Calculated properties

crystal & symmetry & measured & theory & formation enthalpy [eV per atom] \\
\hline
Ca2ScPaN4 & P2/m & - & r²SCAN & -1.75 \\
monoclinic VCeKS$_{4}$ & P2$_{1}$/m & - & r²SCAN+rVV10 & -1.64 \\
tetragonal SnGaMg$_{2}$La & I4mm & - & r²SCAN & -0.54 \\
orthorhombic RhNiCuO$_{4}$ & Imma & - & r²SCAN+U & -0.99 \\
tetragonal lanthanum iron oxyarsenide & - & - & r²SCAN & -2.01 \\
trigonal C$_{6}$H$_{6}$IN & P3$_{2}$ & - & r²SCAN+rVV10 & -0.01 \\
orthorhombic Co$_{6}$Mn$_{5}$As & Immm & - & r²SCAN & -0.17 \\
tetragonal TiSrBaO$_{4}$ & I4mm & TiSrBaO4 (phase not stated): formation enthalpy -2276.1 kJ/mol & r²SCAN & -3.29 \\
hexagonal In$_{2}$IrZr$_{6}$ & P$\bar{6}$2m & - & r²SCAN & -0.47 \\
trigonal FeBiSbO$_{6}$ & P$\bar{3}$ & - & r²SCAN+U & -1.49 \\
K3RbSb2Zn & P63/mmc & - & r²SCAN+rVV10 & -0.55 \\
tetragonal AuNi$_{3}$Y$_{2}$Si$_{4}$ & P$\bar{4}$m2 & - & r²SCAN & -0.81 \\
monoclinic Cu$_{2}$Pd & C2/m & - & r²SCAN & -0.10 \\
PrMnGe & P4/nmm & - & r²SCAN & -0.68 \\
Zr3V2Ga6 & Pmmn & - & r²SCAN & -0.57 \\
orthorhombic Al$_{4}$Au$_{2}$Y & Pnma & - & r²SCAN & -0.63 \\